Simulation summary

A neutral Ba vacancy (VBa) (site 2 of 3) in BiBa7Sb2O2 in I4/mmm, No. 139 (24 atoms/cell) was studied in DFT-r2SCAN, where its density of states within about 0.4 eV of the Fermi energy equals 0.021 states/eV per atom.
Within HISS, a neutral Mn vacancy (Vac_{Mn}) in MnV2Ti in Immm, No. 71 (36 atoms/cell) is found to have a density of states within about 0.4 eV of the Fermi energy of 0.716 states/eV per atom.